DFT results

Calculations on a neutral Sn vacancy (site 3 of 3) in Sn3Ge13 in Cm (48-atom cell) with r2SCAN+SOC (remark: doubtful: a label or description may not fit the structure that was computed) yield a density of states N(E) averaged over approximately EF ± 0.4 eV of 0.136 states/eV per atom. With r²SCAN, we obtain for a neutral Cu-on-Al antisite (next to 6 Al, 3 Co and 3 Cu) in CoCuAl4 in P3m1 (24-atom cell) (remark: doubtful) a net μ_spin per cell of 3.518 μB. With PBEsol, we obtain for the neutral point defect Pt(Ni) (next to 4 Co and 8 Ni) in tetragonal CoPtNi6 in P4/mmm (supercell of 32 atoms) an average outward displacement of the defect's nearest neighbors of 0.051 Å and a largest host-atom relaxation distance of 0.056 Å. With MACE-MPA-0 (machine-learned potential), we obtain for monoclinic ordered LaAs0.2P0.6Sb0.2 in Cm a volume per atom of 29.5 Å^3/atom. With PBEsol, we obtain for the neutral point defect V(Be) in orthorhombic BeZnS2 in Pna21 (32-atom cell, chemical potentials of the pure elements) (remark: doubtful) an E_f of 4.71 eV. With PBEsol, we obtain for Cu4SnSiS6 in Cm an enthalpy of formation of -0.43 eV atom⁻¹. With LDA, we obtain for a tetragonal La4Sn2O(100) slab in I4/mmm (9.6 Å thick layer) a workfunction of 2.82 eV. Calculations on the (110) surface of WIr3Co2 in C2/m (10.1 Å film) with HSE06 (remark: doubtful: it includes the strain energy of another functional's geometry) yield a surface energy per unit area of 2.78 J m⁻². Calculations on Re substituting for Cd in zinc-blende CdS in F-43m (1 in 16) with r²SCAN yield a length of lattice vector a of 5.864 Å, a mean dopant–neighbour distance over the 4 closest atoms of 2.286 Å and a change in average atomic volume of -0.708 %. Calculations on trigonal IrCu2 in P-3m1 with r2SCAN-L yield a volume per atom of 12.9 Å^3/atom. With HISS, we obtain for FePd4Co4 in C2/m a calculated band gap of 0.00 eV. With PBEsol, we obtain for a tetragonal SrPtGa3(100) slab in I4mm (6.5 Å thick layer) (remark: doubtful) a density of states N(E) averaged over approximately EF ± 0.2 eV of 0.468 states/eV per atom. With r2SCAN+rVV10, we obtain for the neutral point defect Cu(Ir) (next to 8 Al, 3 Cu and 3 Ir) in orthorhombic IrNi2CuAl4 in Pmm2 (supercell of 32 atoms) a density of states N(E) averaged over approximately EF ± 0.4 eV of 0.309 states/eV per atom. Calculations on YbNi2Si2 in I4/mmm with BEEF-vdW yield a density of states N(E) averaged over approximately EF ± 0.4 eV of 0.614 states/eV per atom. Calculations on a (100)-oriented film of HfZrCoAs (thickness t ≈ 10 Å (ordered-cell indices)) with r²SCAN yield a density of states N(E) averaged over approximately EF ± 0.2 eV of 0.681 states/eV per atom. Calculations on a tetragonal ordered Mg0.25Cd0.25Zn0.5O(100) slab in I-4m2 (11.1 Å thick layer) with r2SCAN+D3(BJ) yield an E_vac − E_VBM of 4.62 eV.